| compound | symmetry | method | result |
|---|---|---|---|
| Ba5SiBi2 | Pnma | r²SCAN+rVV10 | average net Bader charge per Ba atom 1.16 e; average net Bader charge per Si atom -2.09 e; average net Bader charge per Bi atom -1.86 e |
| Ac1 Cs3 Nb2 O8 | P-3m1, no. 164 | r2SCAN meta-GGA | calculated lowest direct bandgap including spin-orbit interaction 5.03 eV |
| Ti8CrBi2 | Immm | r2SCAN meta-GGA | formation energy -0.05 eV per atom |
| ordered Hf0.5Zr0.5Nb | Cmm2, no. 35 | r2SCAN meta-GGA | formation energy 0.10 eV per atom |
| Al1 Ca2 Ir1 | R3m, no. 160 | r²SCAN+rVV10 | Ca 3d partial density of states at the Fermi level per eV per Ca atom 0.36; Ir 5d partial density of states at the Fermi level per eV per Ir atom 0.37; Al 3p partial density of states at the Fermi level per eV per Al atom 0.52 |
| Au3 Cu4 Zn4 | Immm, no. 71 | r2SCAN meta-GGA | bulk resistivity times mean free path along the axis where the product is largest 13.6 ×10⁻¹⁶ Ω m² |
| Y3Nb3Ru10B4 | Amm2 | r2SCAN meta-GGA | formation energy -0.52 eV per atom |
| K2 Li1 Mn1 P2 | Ibam, no. 72 | HSE06 hybrid DFT | calculated bandgap E_g for a single spin orientation 2.38 eV |
| O6 Os1 Ra2 Sc1 | Fm-3m, no. 225 | r2SCAN meta-GGA | EFG tensor eigenvalue V_zz for O 7.00 ×10²¹ V/m²; electric field gradient asymmetry η at the oxygen nucleus 0.03; abs(C_Q) for O 4.33 MHz; highest O NQR frequency 1.30 MHz |
| Ge1 In2 Ir2 Rh1 Y3 | Amm2, no. 38 | r2SCAN meta-GGA | bulk resistivity times mean free path along the axis where the product is largest 29.4 ×10⁻¹⁶ Ω m² |
| La4CoRu3Si4 | P-4m2 | r2SCAN meta-GGA | real part of the dielectric constant at a wavelength of 633 nm 7.7; imaginary part of the dielectric function at 633 nm 17 |
| Ga3 Ir1 V12 | Pmmm, no. 47 | r2SCAN meta-GGA | DOS at the Fermi level (SOC included) 1.07 per eV per atom |
| Cs1 Nb1 O8 P2 | P2_1/c, no. 14 | r2SCAN meta-GGA | distance between the nearest phosphorus and oxygen atoms 1.48 angstrom; distance between the nearest niobium and oxygen atoms 1.72 angstrom; distance between the nearest cesium and oxygen atoms 3.10 angstrom |
| Br2 Cl1 Mo1 | Pmmn, no. 59 | HSE06 hybrid DFT | calculated band gap 3.16 eV |
| CaAu10Zn2 | Fmmm | r2SCAN meta-GGA | unscreened intraband plasma energy 5.39 eV; minimum unscreened plasma energy over polarizations 5.10 eV; plasmonic figure of merit −ε′/ε″ at 633 nm 1.4; solar absorptivity of the opaque material 26 %; visible light transmittance of a 10 nm film 36 %; hyperbolic spectral bandwidth Δ(ħω) 0.00 eV |
| S1 Sb2 Sr4 | Cmce, no. 64 | r²SCAN+rVV10 | m_h* (∥ b) 0.63 m₀; hole effective mass along a 1.5 m₀; effective mass of holes in the c direction 2.1 m₀ |